Calculated properties

1. Ta2CrSe6 (C2/m), two-dimensional crystal, 1 ML: HSE06 theoretical VBM–CBM gap 0.00 eV
2. (10-11)-oriented V4Cr surface (R-3m), t_film = 13.8 Å: HSEsol theoretical VBM–CBM gap 0.00 eV
3. BaAg5Ga2 (Immm), (010) surface, 7.5 Å film: HSE06 theoretical VBM–CBM gap 0.00 eV
4. (10-10)-oriented MgLaCu surface (P-62m), t_film = 13.2 Å: PBEsol theoretical VBM–CBM gap 0.00 eV
5. YPdBi2 (P4/nmm): LDA theoretical VBM–CBM gap 0.00 eV
6. Sc4ZrRu5 (P4/mmm): v2-sregTM theoretical VBM–CBM gap 0.00 eV
7. SnAs4S7 (Cm): r²SCAN theoretical VBM–CBM gap 0.63 eV
8. (10-10)-oriented Y6GaSn2 surface (P-62m), t_film = 14.2 Å: r²SCAN theoretical VBM–CBM gap 0.00 eV
9. NaO (Cmce), (110) surface, 4.3 Å film: r2SCAN+D3(BJ)-ATM theoretical VBM–CBM gap 2.39 eV
10. TiRu6Al5 (Cmmm), (010) surface, 6.3 Å film: HSE06 theoretical VBM–CBM gap 0.00 eV
11. (010)-oriented Ta4Pd surface (Fmmm), t_film = 4.5 Å: r²SCAN theoretical VBM–CBM gap 0.00 eV
12. Ca2YZn3, (110) slab, approx. thickness 8 Å, Ba instead of the outermost Ca: HSE06 theoretical VBM–CBM gap 0.00 eV